Task: estimate the r2SCAN+rVV10 with HSE06 band edges result for LiBr(110)/Cu2ZnGeS4(110), lattice match 2.
Answer: valence offset (film less substrate) -1.13 eV and conduction offset (film less substrate) 3.35 eV

Task: estimate the r2SCAN+rVV10 result for the CuSe2(010)/WO3(001) interface.
Answer: shortest distance across 2.45 Å and interface dipole -1.39 eV

Task: estimate the DFT-r2SCAN result for the (010) face of Hf3P (Cmcm).
Answer: work function 4.0 eV

Task: estimate the r2SCAN+rVV10 result for P63/m Si3N4(11-20) on I-42d CuInSe2(101).
Answer: work of separation 1.68 J/m², shortest distance across 1.88 Å and interface dipole 2.69 eV

Q: What does r2SCAN+rVV10 with HSE06 band edges give for CdCl2(0001)/CsS(010)?
A: The valence offset (film less substrate) is -4.17 eV and the conduction offset (film less substrate) is -2.01 eV.

Q: What does r2SCAN+rVV10 give for the InGaP2(100) [zincblende (110)]/Sr2SnS4(010) interface?
A: The work of separation is 0.777 J/m², the shortest distance across is 2.65 Å and the interface dipole is 1.76 eV.

Task: estimate the r2SCAN+rVV10 result for the Ge(111)/cubic ZrO2(111) interface.
Answer: work of separation 0.768 J/m², shortest distance across 1.92 Å and interface dipole 1.04 eV

Q: What does r2SCAN+rVV10 give for the hexagonal C(0001)/MoO3(100) interface?
A: The shortest distance across is 2.88 Å and the interface dipole is -2.49 eV.

Task: estimate the r2SCAN+rVV10 result for the Ba2ZnBi2(010)/Ca2V2O7(101) interface.
Answer: work of separation 0.549 J/m², shortest distance across 2.57 Å and interface dipole -0.542 eV

Q: What does G₀W₀@r2SCAN give for GaInTeO6 (P321)?
A: The calculated excess of the least direct gap over the band gap by G0W0, before the exciton is 0.00 eV.

Task: estimate the r2SCAN+rVV10 with HSE06 band edges result for Fe(110) deposited on HfO2(−111) (baddeleyite type).
Answer: electron barrier 1.90 eV

Q: What does r2SCAN+rVV10 give for Fm-3m Au(111) on Pna21 ZnSiN2(120) (remark: this method failed a lab check: work of separation)?
A: The work of separation is 1.80 J/m².

Q: What does r2SCAN with HSE06 band edges give for NiTl on top of a-HfO2 (remark: a learned potential made the glass; doubtful)?
A: The hole barrier is 3.91 eV.

Task: estimate the r2SCAN+rVV10 with HSE06 band edges result for LaOBr(001)/Cu3NbSe4(100).
Answer: valence offset (film less substrate) -2.26 eV and conduction offset (film less substrate) 0.621 eV

Q: What does r2SCAN+rVV10 give for the La10Si8O3(10-10)/HfN(100) interface?
A: The work of separation is 1.74 J/m², the shortest distance across is 2.20 Å and the contact potential is 0.874 eV.

Task: estimate the r2SCAN+rVV10 result for the LuS(100)/MgS(100) interface, lattice match 2.
Answer: shortest distance across 2.99 Å and interface dipole -0.159 eV

Q: What does DFT-r2SCAN give for cubic pyrochlore yttrium pyrogermanate?
A: The energy of formation is -2.9 eV per atom.

Task: estimate the r2SCAN+rVV10 with HSE06 band edges result for a TeO2/TiNBr van der Waals heterostructure (remark: this method failed a lab check: barrier for holes).
Answer: hole barrier from the lower sheet into the upper -0.331 eV

Q: What does DFT-HSE06 give for Al2Si3C4O (Cmc2_1)?
A: The calculated least direct gap is 3.63 eV.

Task: estimate the r2SCAN+rVV10 with HSE06 band edges result for ZnO(0001)B/Si(111), lattice match 3.
Answer: valence offset (film less substrate) -2.24 eV and conduction offset (film less substrate) -0.831 eV
In the lab, the interface of ZnO with Si shows a valence band offset of 3.37 eV (Si's edge is the higher, film, B-doped hydrogenated microcrystalline Si on Al-doped ZnO, corrected for band bending, hard X-ray photoelectron spectroscopy).

Task: estimate the r2SCAN+rVV10 with HSE06 band edges result for P42/nmc ZrO2(100) on P42/mnm GeO2(100).
Answer: valence offset (film less substrate) 2.58 eV and conduction offset (film less substrate) 4.52 eV

Q: What does a dielectric-dependent hybrid + spin-orbit coupling give for β-Al0.25In0.25Ga1.5O3/β-Al1.5In0.5O3 on β-Al0.5Ga1.5O3(−201)?
A: The electron barrier from the first layer into the second is 0.852 eV, the calculated first layer's gap is 5.12 eV and the calculated second layer's gap is 6.10 eV.

Task: estimate the r2SCAN+rVV10 result for Im-3m V(110) on Pnma Ir2Si(010).
Answer: work of separation 6.25 J/m², shortest distance across 2.42 Å and contact potential -0.456 eV

Task: estimate the DFT-r2SCAN result for T2-Ta5SiB2 (species: O2).
Answer: energy given off on taking up O2 8.31 eV per molecule and mass that the first step takes up as O2 5.6 %

Task: estimate the r2SCAN+rVV10 with HSE06 band edges result for NaCl(100)/Cu3VSe4(100).
Answer: valence offset (film less substrate) -2.94 eV and conduction offset (film less substrate) 2.05 eV

Q: What does r2SCAN+rVV10 give for the Pt(100)/MoN(10-10) interface?
A: The work of separation is 4.13 J/m², the shortest distance across is 1.95 Å and the contact potential is 1.40 eV.

Q: What does r2SCAN+rVV10 with HSE06 band edges give for 1L antimonene contacted by Tl(10-10) (remark: this method failed a lab check: a barrier's change between two contacts, against spectra)?
A: The electron barrier is 0.572 eV and the hole barrier is 0.897 eV.

Task: estimate the r2SCAN+rVV10 with HSE06 band edges result for CsF(100) covered by TiN(100), lattice match 2 (remark: this method failed a lab check: a barrier's change between two metals on one substrate).
Answer: electron barrier 0.655 eV and hole barrier 6.69 eV

Q: What does r2SCAN+rVV10 with HSE06 band edges give for cubic ZnS(111)A/MgBr2(0001)?
A: The valence offset (film less substrate) is 0.989 eV and the conduction offset (film less substrate) is -1.07 eV.

Task: estimate the HSE06 + spin-orbit coupling result for In0.1875Ga0.8125As0.5625P0.4375/AlAs0.875P0.125 on GaAs(001).
Answer: electron barrier from the first layer into the second -0.00866 eV, hole barrier from the first layer into the second 0.460 eV, calculated first layer's gap 1.52 eV and calculated second layer's gap 1.97 eV

Task: estimate the HSE06 with r2SCAN's spin-orbit shift result for a ZrSSe/Mo0.25W0.75Se2 van der Waals heterostructure.
Answer: calculated lower sheet's gap 1.74 eV and calculated upper sheet's gap 1.38 eV

Task: estimate the DFT-r2SCAN result for AlTa2Ti2C3 (P6_3/mmc).
Answer: net moment 0.0 μB per atom